Calculated properties

optB86b-vdW on r2SCAN geometries run on cobalt disilicide (space group Fm-3m, No. 225), substitutional Cu on the Co site (CuCo) (remark: not checked against measurements) finished: solution energy (against bulk Cu and bulk Co) = 1.34 eV
r2SCAN ΔSCF run on amorphous oxide with a metal composition of In:Ga:Zn = 1:2:1, Ga atom (neighbours O at 1.89, 1.90, 1.91, 1.96 and 2.03 Å; nearest metal Zn at 2.87 Å), defect-free, quenched sample 2 (remark: not checked against measurements; a learned potential made the glass) finished: core-level Ga 2p binding-energy shift (relative to its element's mean in the defect-free film) = -0.07 eV
rev-vdW-DF2 run on AlN(0001) covered by 3/4 ML NH₂ + 1/4 ML NH₃ at Al atop sites, band of the antisymmetric N-H stretch of weakly hydrogen-bonded NH2 bonded to Al (6 modes per cell), 1.0 nm² cell (remark: the slab has an unscreened polarization field) finished: harmonic wavenumber (intensity-weighted mean) = 3472 cm-1
r2SCAN+rVV10 run on polar o-phase (Pca21) Hf₀.₅Zr₀.₅O₂ (010) film with 8 layers of metal ions and vacuum on both sides, polar axis c, Hf and Zr in alternate planes, bare (remark: not checked against measurements; the k-mesh can miss a band edge) finished: electron affinity (from the bulk band edge, mean of both faces) = 3.11 eV
DFT (PBEsol) run on TiRhSi (space group Pnma), r2SCAN structure, axes b < a < c finished: ballistic conductance per area (across the (001) plane) = 0.542 ×10¹⁵ S/m², ballistic conductance per area (across the (100) plane) = 0.411 ×10¹⁵ S/m², ballistic conductance per area (across the (010) plane) = 0.504 ×10¹⁵ S/m², ballistic conductance per area (across the (110) plane) = 0.471 ×10¹⁵ S/m², ballistic conductance per area (across the (101) plane) = 0.489 ×10¹⁵ S/m², ballistic conductance per area (across the (011) plane) = 0.521 ×10¹⁵ S/m²
r2SCAN meta-GGA run on interstitial O in amorphous InGaZnO4 (cooled at 3 K/ps), charge -1, with O bonded to Ga at 1.98 Å, In at 2.22 Å (remark: a learned potential made the glass) finished: Bader charge of that O = -0.97 e
HSE06 on r2SCAN geometries run on amorphous oxide with a metal composition of In:Ga:Zn = 5:1:6, O atom (bonded to 3 In and 1 Zn; 3.34 Å from the defect) at an O vacancy holding one H (charge +1; as H on metal; the missing O was bonded to 1 In, 1 Ga and 1 Zn; nearest metals Zn at 1.8 Å, Ga at 2.0 Å, In at 2.7 Å, Zn at 3.3 Å and Zn at 3.4 Å) (remark: such values missed their lab check; a learned potential made the glass; the sign means little, as η is near 1) finished: quadrupole coupling C_Q of ¹⁷O = 2.24 MHz
r2SCAN meta-GGA run on amorphous In-Zn mixed oxide with a molar In-to-Zn ratio of 5:1, In atom (bonded to 6 O; 3.04 Å from the defect) at interstitial H (charge -1; as a hydroxyl; nearest metals In at 2.7 Å, In at 2.8 Å, In at 2.8 Å, In at 2.8 Å and In at 2.9 Å) (remark: not checked against measurements; a learned potential made the glass; metals trap two of the electrons, and in HSE06 such forms are almost never as stable as charge +1; includes a lasting rearrangement of the glass; without the cell's charged background, about 0.2 eV higher per unit of positive charge; with the core hole its sign may differ) finished: initial-state In 1s binding-energy shift (relative to its element's mean in the defect-free film) = -0.60 eV, initial-state In 1s binding-energy shift (relative to the same atom without the defect) = -0.18 eV
ωB97M-V//ωB97X-D3(BJ) run on gaseous SnF2I, name: difluoroiodotin finished: I 5p share of the extra electron's orbital in the relaxed anion = 40 %, Sn 5s share of the extra electron's orbital in the relaxed anion = 27 %, Sn 5p share of the extra electron's orbital in the relaxed anion = 20 %, F 2p share of the extra electron's orbital in the relaxed anion = 11 %, root-mean-square radius of the extra electron's orbital in the relaxed anion = 2.3 Å
scalar-relativistic PBE0 run on Rh–Pb pair (neutral atoms, isolated), lowest electronic state found, relative to the separate atoms (remark: not checked against measurements) finished: interaction energy (0.4 Å apart) = 8229.5 eV, interaction energy (0.45 Å apart) = 5747.4 eV, interaction energy (0.5 Å apart) = 4140.9 eV, interaction energy (0.6 Å apart) = 2305.4 eV, interaction energy (0.7 Å apart) = 1333.9 eV, interaction energy (0.8 Å apart) = 788.7 eV
r2SCAN+rVV10 run on H-terminated Si(001)-(2×1) under −1.5% biaxial strain, reaction Si3H8(g) + H* → SiH3* + Si2H6(g) (exchange with a surface group; the molecule's Si atom gives one of its own H atoms to the leaving group, and takes the surface's) at a surface Si atom, 2.29 nm² cell finished: zero-point correction to the activation barrier (from the adsorbed state) = -0.06 eV, zero-point correction to the transition-state energy (relative to the separated reactants) = -0.03 eV, zero-point correction to the adsorption energy before reaction = 0.04 eV, zero-point correction to the reaction energy (from the separated reactants to the separated products) = 0.00 eV
rev-vdW-DF2//r2SCAN+rVV10 run on Nb(110) at a terrace loading of 0.8 Cl/nm², etch step *NbCl2 + *Cl → NbCl3(g) (the Nb is an adatom, and takes Cl from the terrace), 1.23 nm² cell (remark: not checked against measurements; a higher saddle may lie on the way; the saddle may be that of another motion) finished: activation barrier = 0.55 eV, reverse barrier (from the adsorbed products) = 0.03 eV
ωB97M-V//r2SCAN+rVV10 run on hydroxylated beta-Ga₂O₃ (010) surface with 5.8 terminal and 5.8 bridging OH groups per square nanometre, reaction O-H* + SnI4 → O-SnI3* + HI (first ligand exchange), 1.37 nm² cell (remark: not checked against measurements) finished: adsorption energy before reaction (negative if bound) = -1.48 eV, reaction energy (from the separated reactants to the separated products) = -0.20 eV, reaction energy (from the separated reactants to the separated products, at the best site found) = -0.66 eV, reaction energy (from the separated reactants to the adsorbed products, before desorption) = -0.67 eV, desorption energy of the gaseous product = 0.47 eV
DFT (PBEsol) run on GaN(0001), with NH2 on three in four of the top Ga atoms and NH3 on the rest, band of the Ga-N stretch of NH3 bonded to Ga (3 modes per cell), 1.0 nm² cell (remark: not checked against measurements; the slab has an unscreened polarization field) finished: infrared intensity (per cell, field normal to the surface) = 1.3 km/mol
transition-state theory on r2SCAN+rVV10 run on amorphous Si₃N₄ terminated with 4.3 F atoms and 4.3 NH groups per nm², etch step (*N)3SiF + HF(g) + H2O(g) → (*N)2SiF2 + *NH + H2O(g) (HF breaking the Si-N back bond, with H2O as the proton's relay), at the Si that starts bonded to F at 1.58, N at 1.73, N at 1.77 and N at 1.80 Å, whose 1.77 Å bond breaks, 1.16 nm² cell (remark: this method missed its lab check on barriers; its edge-sharing tetrahedra may be unusually reactive; one patch of a glass that a learned potential made; one site of one small amorphous model; the surface is metastable, as it has a lower form) finished: log10 of the rate constant of crossing the barrier in s⁻¹ (from the adsorbed state, 25 °C) = -6.8, log10 of the rate constant of crossing the barrier in s⁻¹ (from the adsorbed state, 250 °C) = 0.9, log10 of the rate constant of crossing the barrier in s⁻¹ (from the adsorbed state, 600 °C) = 5.1
RPBE on rescaled rev-vdW-DF2 geometries run on C in place of one Nb atom 1.2 Å below the Si-terminated NbSi2(10-12) surface, C relaxes off the site (remark: the same calculation in rev-vdW-DF2 missed its lab check on pure metals; metastable, as the impurity lies over 1 eV lower away from the site) finished: substitution energy (C taken from gaseous CH4 minus 2 H2, Nb returned to solid Nb) = 6.06 eV, segregation energy (from the like site 4.1 Å deep, negative if this site is favored) = -1.11 eV
r2SCAN+rVV10//rev-vdW-DF2 run on Si2Cl6 adsorbed on Si-terminated hexagonal MoSi2(10-11) (remark: the same calculation in rev-vdW-DF2 missed its lab check) finished: adsorption energy (negative if bound) = -0.56 eV, formation energy (against HCl(g), SiH4(g) and H2(g)) = -5.48 eV
PBEsol (partly with r2SCAN force constants) + T-matrix and Boltzmann transport run on cubic diindium trioxide, vacant O lattice site, neutral, 1e20 defects/cm³ (remark: the same calculation in r2SCAN missed its lab check; a lower structure may have been missed; this charge state may not be the stable one) finished: lattice thermal conductivity at 300 K (free paths limited by boundaries to 20 nm) = 3.14 W/(m K), lattice thermal conductivity at 300 K (free paths limited by boundaries to 100 nm) = 4.64 W/(m K), lattice thermal conductivity at 300 K (free paths limited by boundaries to 1000 nm) = 6.99 W/(m K)
LAK on r2SCAN geometries run on amorphous In-Zn mixed oxide with a molar In-to-Zn ratio of 2:1, In atom (bonded to 5 O at 2.06 to 2.23 Å), defect-free, quenched sample 2 (remark: such values missed their lab check, which had only other elements; a learned potential made the glass) finished: quadrupole coupling C_Q of ¹¹⁵In = 225 MHz
transition-state theory on r2SCAN+rVV10 run on bare Co(0001) surface, reaction [C6H17N2Si]* + Hf(NMe2)4 → NMe2* + [C6H17N2Si]Hf(NMe2)3* (Hf(NMe2)4 = tetrakis(dimethylamido)hafnium) at a full inhibitor layer of bis(dimethylamino)dimethylsilane (bound by SiMe2(NMe2)2 → SiC6H17N2* + ½ H2; 0.7 per nm²), 1.47 nm² cell, gas at 10 Pa (remark: not checked against measurements; from a constrained structure, not a true saddle; with estimated vibrations) finished: log10 of the prefactor of the reaction from the adsorbed state in s⁻¹ (250 °C) = 13.1, log10 of the rate constant of the reaction from the adsorbed state in s⁻¹ (250 °C) = -13.7
transition-state theory on r2SCAN+rVV10 run on amorphous Al₂O₃ with 7.2 OH/nm², reaction O-H* + MoO2Cl2 → O-MoO2Cl* + HCl at a full inhibitor layer of iodoethane (bound by EtI + H* → C2H5* + HI; 4.5 per nm²), less one molecule per cell,, 1.11 nm² cell, gas at 10 Pa (remark: not checked against measurements; one patch of a glass that a learned potential made; the slab has a lower form; with estimated vibrations) finished: Arrhenius activation energy of the reaction from the adsorbed state (400 °C) = 0.74 eV, log10 of the prefactor of the reaction from the adsorbed state in s⁻¹ (400 °C) = 13.0, log10 of the rate constant of the reaction from the adsorbed state in s⁻¹ (400 °C) = 7.5, log10 of the reverse rate constant in s⁻¹ (400 °C) = 10.1, log10 of the reaction probability per collision (400 °C) = -1.6
r2SCAN+rVV10 run on amorphous TiO₂ with 4.1 OH/nm², tetrakis(tert-butoxo)hafnium adsorbed, 1.46 nm² cell (remark: crowded by its periodic images; one patch of a glass that a learned potential made) finished: change in the cell's dipole moment on adsorption (positive if its positive end points outward) = 0.30 e Å, zero-point correction to the adsorption energy = 0.11 eV, harmonic entropy of adsorption (250 °C, 1 bar) = -271 J/(mol K)
PBEsol ΔSCF on r2SCAN+rVV10 geometries run on pristine TiN (100) facet, Ru atom (bonded to 4 O, and to N of the surface) of intact adsorbed RuO4, coverage 0.86 per nm² (remark: its lab check passed, but had no case like this; partly dissociated, with a bond stretched by over 18%; its calibration, in a metal, may not carry over; less sure for a transition metal in a compound) finished: core-level Ru 3d5/2 binding energy (from the Fermi level, calibrated to one measured line) = 280.39 eV
r2SCAN meta-GGA run on tantalum(III) nitride (space group P-6m2, No. 187), WC-type structure, in uniaxial strain normal to (10-10), lateral lattice held finished: distance between the Ta-N neighbours that the load stretches most (at 0% tensile strain) = 2.226 Å, distance between the Ta-N neighbours that the load stretches most (at 1.2% tensile strain) = 2.241 Å, distance between the Ta-N neighbours that the load stretches most (at 3% tensile strain) = 2.263 Å, distance between the Ta-N neighbours that the load stretches most (at 6% tensile strain) = 2.306 Å, distance between the Ta-N neighbours that the load stretches most (at 9% tensile strain) = 2.355 Å, distance between the Ta-N neighbours that the load stretches most (at 12% tensile strain) = 2.412 Å
rev-vdW-DF2 run on reaction Rh(CH2CHCH2)(CO)2(g) + Al(CH3)3(g) + 4/3 H2(g) → RhAl(s) + 11/9 CH3CHCH2(g) + 2 CO(g) + 7/3 CH4(g) (remark: this method missed its lab check, putting depositions too far uphill) finished: electronic reaction energy = -2.86 eV, reaction free energy with each gas at 1 bar (200 °C) = -3.87 eV, reaction free energy with each gas at 1 bar (300 °C) = -4.11 eV, reaction free energy with each gas at 1 bar (400 °C) = -4.34 eV
ωB97M-V without VV10//ωB97X-D3(BJ) run on gaseous Mo(O2CH)3, name: tris(formato)molybdenum (remark: not checked against measurements) finished: mean static electronic polarizability = 12.5 Å³
transition-state theory on r2SCAN+rVV10 run on hydroxylated monoclinic HfO2(-111), with 2.3 terminal OH and 2.3 bridging OH per nm², reaction OH* + aniline → NHPh* + H2O, 1.31 nm² cell, gas at 10 Pa (remark: not checked against measurements; with estimated vibrations) finished: Arrhenius activation energy of desorption of the gaseous product (250 °C) = 1.08 eV, log10 of the prefactor of desorption of the gaseous product in s⁻¹ (250 °C) = 16.6, log10 of the rate constant of desorption of the gaseous product in s⁻¹ (250 °C) = 6.2
r2SCAN meta-GGA run on Σ3 asymmetric tilt GB in fcc Al, (77-5) plane of one grain facing (-1 -1 11) of the other, tilt axis [1-10] (remark: not checked against measurements) finished: work of separation = 1.62 J/m²
r2SCAN+rVV10//rev-vdW-DF2 run on SiBr₂Cl₂(ads) on Si-terminated TiSi₂(111), C54 phase (remark: the same calculation in rev-vdW-DF2 missed its lab check on binding energies) finished: harmonic free energy of adsorption at 10 Pa (200 °C) = 0.85 eV, harmonic free energy of adsorption at 10 Pa (300 °C) = 1.11 eV, harmonic free energy of adsorption at 10 Pa (400 °C) = 1.36 eV
r2SCAN meta-GGA run on α-quartz silicon(IV) oxide (space group P3₂21, No. 154), P-O pair (P_Si–Oᵢ), charge +1, atom: P with 4 O at 1.52 to 1.58 Å, part of the defect finished: Bader charge of P (ground state) = 3.78 e
r2SCAN on r2SCAN+rVV10 geometries run on head-to-tail 90° (101) domain wall in tetragonal PbTiO₃ containing a substitutional F_O defect, charge +1, defect at (0, 0.5, 0.5) of the non-polar parent's cell, one defect per 89 Å² of wall (remark: not checked against measurements; the periodic cell distorts the wall's potential step; uncorrected for its images' field, which can attract the wall; a lower bound) finished: highest overall climb for the wall to pass the defect (easier direction) = 0.082 eV, highest overall climb for the wall to pass the defect (harder direction) = 0.097 eV
PW6B95-D3(BJ)//ωB97X-D3(BJ) run on association complex formed by Si(CH₃)₄ and AlCl₃ in the gas phase before they exchange ligands to yield SiCl(CH₃)₃ and Al(CH₃)Cl₂, singlet (remark: not checked against measurements) finished: enthalpy at 298 K relative to the separated reactants = -37.3 kJ/mol